Simulation summary

1. clean (100) surface of TiN, reaction C2F3O2* → CF3* + CO2 at a full inhibitor layer of CF3COOH (bound by CF3COOH → C2O2F3* + ½ H2; 5.6 per nm²), simulation cell cross-section 1.78 nm²: transition-state theory on optB88-vdW//r2SCAN+rVV10 (remark: r2SCAN+rVV10 missed its lab check on layers' densities and losses; a higher saddle may lie on the way; faster ways of decomposing weren't searched; the loss may only thin the layer; with estimated vibrations) log10 of the net rate per site in s⁻¹, ignoring competing reactions (150 °C) -19.5, log10 of the net rate per site in s⁻¹, ignoring competing reactions (250 °C) -13.3, log10 of the net rate per site in s⁻¹, ignoring competing reactions (350 °C) -9.0, log10 of the net rate per site in s⁻¹, ignoring competing reactions (450 °C) -5.9
2. a-HfO2 with an OH site density of 6.7 sites/nm², reaction HfCl4 → HfCl3* + Cl* at a full inhibitor layer of 1-hexyne (bound by BuCCH + OH* → C6H9* + H2O; 5.0 per nm²), less one molecule per cell,, cell footprint 1.19 nm², gas pressure set to 10 Pa: transition-state theory on ωB97M-V//r2SCAN+rVV10 (remark: not checked against measurements; from a constrained structure, not a true saddle; one patch of a glass that a learned potential made; the product can fall back, so it assumes a further step that takes 1 s; the top may be a constrained point on the way into the layer; with estimated vibrations) log10 of the net rate per site in s⁻¹, ignoring competing reactions (150 °C) 1.8, log10 of the net rate per site in s⁻¹, ignoring competing reactions (250 °C) 1.3, log10 of the net rate per site in s⁻¹, ignoring competing reactions (350 °C) -0.1
3. clean W(110) surface, reaction Hf(NMe2)4 → Hf(NMe2)3* + NMe2* (Hf(NMe2)4 = tetrakis(dimethylamido)hafnium) at a full inhibitor layer of imidazole (bound by imidazole → C3H3N2* + ½ H2; 6.1 per nm²), cell footprint 1.48 nm², gas pressure set to 10 Pa: transition-state theory on r2SCAN+rVV10 (remark: not checked against measurements; from a constrained structure, not a true saddle; with estimated vibrations) log10 of the prefactor of the reaction from the adsorbed state in s⁻¹ (250 °C) 8.2, log10 of the rate constant of the reaction from the adsorbed state in s⁻¹ (250 °C) -43.8
4. a-SiO2 with an OH site density of 4.1 sites/nm², reaction C6H6O3P* + H* → PhPO3H2 at a full inhibitor layer of phenylphosphonic acid (bound by PhPO3H2 + OH* → PC6H6O3* + H2O; 3.4 per nm²), simulation cell cross-section 1.45 nm²: transition-state theory on ωB97M-V//r2SCAN+rVV10 (remark: r2SCAN+rVV10 missed its lab check on layers' densities and losses; one patch of a glass that a learned potential made; the saddle may be that of another motion; the slab has a lower form) Arrhenius activation energy of the forward reaction (250 °C) 2.53 eV, log10 of the rate constant of the forward reaction in s⁻¹ (250 °C) -9.4, log10 of the reverse rate constant in s⁻¹ (250 °C) 10.2
5. clean (100) surface of TiC, reaction Hf(NMe2)4 → Hf(NMe2)3* + NMe2* (Hf(NMe2)4 = tetrakis(dimethylamido)hafnium), cell footprint 1.21 nm², gas pressure set to 10 Pa: transition-state theory on r2SCAN+rVV10 (remark: this method missed its lab check on sticking probabilities; crowded by its periodic images; the product can fall back, so it assumes a further step that takes 1 s) log10 of the net rate per site in s⁻¹, ignoring competing reactions (150 °C) -4.0, log10 of the net rate per site in s⁻¹, ignoring competing reactions (250 °C) -3.2, log10 of the net rate per site in s⁻¹, ignoring competing reactions (350 °C) -2.7, log10 of the net rate per site in s⁻¹, ignoring competing reactions (450 °C) -4.3
6. fully H-covered 4H-SiC(0001) with one adatom on each top Si site, reaction Si-H* + Ru(PhEt)(Et-chd) → Si-Ru(PhEt)(Et-chd·H)* (Ru(PhEt)(Et-chd) = (1-ethyl-1,4-cyclohexadiene)(ethylbenzene)ruthenium), cell footprint 0.98 nm², gas pressure set to 10 Pa: transition-state theory on optB88-vdW//r2SCAN+rVV10 (remark: r2SCAN+rVV10 missed its lab check on sticking probabilities; a lower path may exist; crowded by its periodic images; its electronic state is in doubt; on the hexagonally stacked one of this polytype's two terraces; the path was followed in a higher electronic state; the product can fall back, so it assumes a further step that takes 1 s; the saddle may be that of another motion; with estimated vibrations) log10 of the net rate per site in s⁻¹, ignoring competing reactions (150 °C) -25.5, log10 of the net rate per site in s⁻¹, ignoring competing reactions (250 °C) -20.7, log10 of the net rate per site in s⁻¹, ignoring competing reactions (350 °C) -17.4, log10 of the net rate per site in s⁻¹, ignoring competing reactions (450 °C) -15.5
7. Mo(110) surface covered by half a monolayer of oxygen on triply coordinated sites in a (2×1) pattern, reaction [C6H5N]H* + Ru(EtCp)2 → [C6H5N]Ru(EtCp)* + EtCpH (Ru(EtCp)2 = bis(ethylcyclopentadienyl)ruthenium) at a full inhibitor layer of aniline (bound by aniline → C6H6N* + ½ H2; 3.9 per nm²), less one molecule per cell,, cell footprint 1.82 nm², gas pressure set to 10 Pa: transition-state theory on optB88-vdW//r2SCAN+rVV10 (remark: not checked against measurements; from a constrained structure, not a true saddle; the final products' energy is unknown; with estimated vibrations) log10 of the net rate per site in s⁻¹, ignoring competing reactions (150 °C) -43.8, log10 of the net rate per site in s⁻¹, ignoring competing reactions (250 °C) -35.6, log10 of the net rate per site in s⁻¹, ignoring competing reactions (350 °C) -30.0
8. clean Cu(100) surface, reaction Hf(NMe2)4 → Hf(NMe2)3* + NMe2* (Hf(NMe2)4 = tetrakis(dimethylamido)hafnium) at a full inhibitor layer of butanethiol (bound by BuSH → C4H9S* + ½ H2; 5.9 per nm²), less one molecule per cell,, cell footprint 1.01 nm², gas pressure set to 10 Pa: transition-state theory on optB88-vdW//r2SCAN+rVV10 (remark: not checked against measurements; a surface atom is drawn up, over an unknown barrier; from a constrained structure, not a true saddle; its electronic state is in doubt; the final products' energy is unknown; the reference layer relaxed to a lower form; with estimated vibrations) log10 of the net rate per site in s⁻¹, ignoring competing reactions (150 °C) -43.2, log10 of the net rate per site in s⁻¹, ignoring competing reactions (250 °C) -36.0, log10 of the net rate per site in s⁻¹, ignoring competing reactions (350 °C) -31.0
9. bare TiSi2 (C54) (001), reaction C6H9* + H2 → hexyne + H* at a full inhibitor layer of 3-hexyne (bound by hexyne → C6H9* + H*; 2.6 per nm²), simulation cell cross-section 1.57 nm²: optB88-vdW//r2SCAN+rVV10 (remark: r2SCAN+rVV10 missed its lab check on layers' densities and losses; other bonds change too; the slab has a lower form) reaction energy (from the separated reactants to the adsorbed products) -0.28 eV, reaction energy (from the separated reactants to the separated products) 1.80 eV, desorption energy of the gaseous product 2.08 eV
10. clean Ru(10-10) surface, reaction Hf(NMe2)4 → C8H23HfN4* + H* (by C-H scission; Hf(NMe2)4 = tetrakis(dimethylamido)hafnium) at a full inhibitor layer of (dimethylamino)trimethylsilane (bound by SiMe3(NMe2) → SiC5H14N* + ½ H2; 2.2 per nm²), cell footprint 0.92 nm², gas pressure set to 10 Pa: transition-state theory on r2SCAN+rVV10 (remark: not checked against measurements; its electronic state is in doubt; r2SCAN+rVV10's magnetism here may be an artefact; with estimated vibrations) log10 of the reverse rate constant in s⁻¹ (250 °C) 9.1, log10 of the reaction probability per collision (250 °C) -7.3
11. Si0.5Ge0.5(100)-(2×1), with one Cl on each dimer atom, Si3H8 adsorbed, 1.22 nm² cell: r2SCAN+rVV10 (remark: not checked against measurements; one random arrangement of the alloy) molecular adsorption energy (negative if bound) -0.32 eV
12. (0001) surface of β-Si3N4 with 6.0 OH and 6.0 NH groups per square nanometre, reaction O-H* + Mo(PhEt)2 → O-Mo(PhEt)(PhEt·H)* (Mo(PhEt)2 = bis(ethylbenzene)molybdenum), cell footprint 1.50 nm², gas pressure set to 10 Pa: transition-state theory on HSE06-D3(BJ)//r2SCAN+rVV10 (remark: r2SCAN+rVV10 missed its lab check on sticking probabilities; a lower path may exist; the product can fall back, so it assumes a further step that takes 1 s; the slab has a lower form) log10 of the net rate per site in s⁻¹, ignoring competing reactions (150 °C) -13.4, log10 of the net rate per site in s⁻¹, ignoring competing reactions (250 °C) -13.8, log10 of the net rate per site in s⁻¹, ignoring competing reactions (350 °C) -14.0, log10 of the net rate per site in s⁻¹, ignoring competing reactions (450 °C) -14.1
13. a-Al2O3 with an OH site density of 7.2 sites/nm², bis(acetylacetonato)dioxomolybdenum adsorbed on a full inhibitor layer of bis(dimethylamino)dimethylsilane (bound by SiMe2(NMe2)2 + H* → SiC4H12N* + C2H7N; 1.8 per nm²), less one molecule per cell,, simulation cell cross-section 1.11 nm²: transition-state theory on rev-vdW-DF2//r2SCAN+rVV10 (remark: not checked against measurements; crowded by its periodic images; one patch of a glass that a learned potential made; the slab has a lower form; with estimated vibrations) Arrhenius activation energy of molecular desorption (250 °C) 1.64 eV, log10 of the rate constant of molecular desorption in s⁻¹ (150 °C) 1.9, log10 of the rate constant of molecular desorption in s⁻¹ (250 °C) 5.7, log10 of the rate constant of molecular desorption in s⁻¹ (350 °C) 8.2
14. bare CoSi2(111), ending in a Si-Co-Si trilayer, reaction [C6H6N]* + MoCl5 → Cl* + [C6H6N]MoCl4 at a full inhibitor layer of aniline (bound by aniline → C6H6N* + H*; 3.6 per nm²), less one molecule per cell,, 1.10 nm² cell: optB88-vdW//r2SCAN+rVV10 (remark: not checked against measurements; from a constrained structure, not a true saddle) transition-state energy (relative to the separated reactants) -1.83 eV, activation barrier (from the adsorbed state) 0.21 eV
15. disordered RuO2 layer on Ru(0001), with 3.8 OH per nm² (a model of ruthenium's native oxide), reaction C4H12NOSi* + H* → C4H13NOSi at a full inhibitor layer of bis(dimethylamino)dimethylsilane (bound by SiMe2(NMe2)2 + H* → SiC4H12N* + C2H7N; 1.9 per nm²), 1.57 nm² cell: r2SCAN+rVV10 (remark: one patch of a glass that a learned potential made) H-O distance at the transition state (a bond that the reaction forms) 1.23 Å, O-H distance at the transition state (a bond that the reaction breaks) 1.20 Å, O-Ru distance at the transition state (a bond that the reaction breaks, shorter of two) 2.08 Å, O-Ru distance at the transition state (a bond that the reaction breaks, longer of two) 3.65 Å, lower bound on the transition state's imaginary frequency 980 cm-1, zero-point correction to the activation barrier -0.08 eV
16. surface pair a-Si3N4 (NH2 at 4.3 nm⁻², NH at 4.3 nm⁻²) versus a-SiO2 (OH at 4.1 nm⁻²), initial uptake of bis(acetylacetonato)dicarbonylruthenium with no inhibitor, precursor supplied at 10 Pa: transition-state theory on HSE06-D3(BJ)//r2SCAN+rVV10 (no better than guessing on published processes) (remark: r2SCAN+rVV10 missed its lab check on sticking probabilities; first steps on ideal surfaces, not a film's selectivity; one patch of a glass that a learned potential made; the slab has a lower form; this approach missed its lab check on selectivity; uptake on Si3N4 may be too low; uptake on SiO2 is rough) log10 of the uptake rate on Si3N4 over that on SiO2 (250 °C) 0.2, log10 of the uptake rate on Si3N4 over that on SiO2 (350 °C) -0.5
17. hydroxylated h-La2O3(0001) with 10.0 OH nm⁻², MoF6 adsorbed, simulation cell cross-section 1.20 nm²: r2SCAN+rVV10 (remark: not checked against measurements; includes a surface proton's move; the slab has a lower form; the surface has many forms, and lower ones may exist) molecular adsorption energy (negative if bound) -3.59 eV
18. Ge(100)-(2×1) with two H per dimer, one on each dimer atom, reaction Ge-H* + Hf(NMe2)4 → Ge-Hf(NMe2)3* + HNMe2 (Hf(NMe2)4 = tetrakis(dimethylamido)hafnium), cell footprint 1.28 nm², gas pressure set to 10 Pa: transition-state theory on rev-vdW-DF2//r2SCAN+rVV10 (remark: this method missed its lab check on sticking probabilities) Arrhenius activation energy of the reaction from the adsorbed state (250 °C) 0.21 eV, log10 of the rate constant of the reaction from the adsorbed state in s⁻¹ (250 °C) 10.6, log10 of the reverse rate constant in s⁻¹ (250 °C) 11.7, log10 of the reaction probability per collision (250 °C) -3.6
19. Cu2O(100) with 5.6 bridging OH/nm² standing in for copper's native oxide, carrying the product of the reaction O-H* + MoOCl4 → O-MoOCl3* + HCl, reaction MoOCl3* + H2 → MoHOCl2* + HCl, cell footprint 1.43 nm², gas pressure set to 10 Pa: transition-state theory on optB88-vdW//r2SCAN+rVV10 (remark: not checked against measurements; the precursor's own reaction is doubtful) Arrhenius activation energy of the reaction from the adsorbed state (250 °C) 1.03 eV, log10 of the rate constant of the reaction from the adsorbed state in s⁻¹ (250 °C) -0.2, log10 of the reverse rate constant in s⁻¹ (250 °C) 11.9, Arrhenius activation energy of desorption of the gaseous product (250 °C) 0.30 eV, log10 of the rate constant of desorption of the gaseous product in s⁻¹ (250 °C) 11.9, log10 of the reaction probability per collision (250 °C) -12.5
20. a-Ta2O5 with an OH site density of 4.7 sites/nm², reaction O-H* + MoCl5 → O-MoCl4* + HCl, cell footprint 1.27 nm², gas pressure set to 10 Pa: transition-state theory on r2SCAN+rVV10 (remark: this method missed its lab check on sticking probabilities; a higher saddle may lie on the way; includes a surface proton's move; one patch of a glass that a learned potential made; other bonds change too; the slab has a lower form; with estimated vibrations) log10 of the prefactor of the reaction from the adsorbed state in s⁻¹ (250 °C) 13.6
21. clean Pt(111) surface, tetrakis(dimethylamido)hafnium adsorbed on a full inhibitor layer of pyridine (bound by pyridine → C5H4N* + ½ H2; 4.2 per nm²), cell footprint 1.67 nm², gas pressure set to 10 Pa: transition-state theory on r2SCAN+rVV10 (remark: not checked against measurements; with estimated vibrations) log10 of the equilibrium fractional coverage by the intact molecule, ignoring reactions (250 °C) -9.3
22. Si(100)-(2×1), with one NH2 and one H on each dimer, and every NH2 on the same side of the row, reaction [C4H9S]* + Hf(NMe2)4 → NMe2* + [C4H9S]Hf(NMe2)3 (Hf(NMe2)4 = tetrakis(dimethylamido)hafnium) at a full inhibitor layer of butanethiol (bound by BuSH + NH2* → C4H9S* + NH3; 3.4 per nm²), less one molecule per cell,, 1.18 nm² cell: rev-vdW-DF2//r2SCAN+rVV10 (remark: not checked against measurements) reaction energy (from the separated reactants to the adsorbed products) -0.72 eV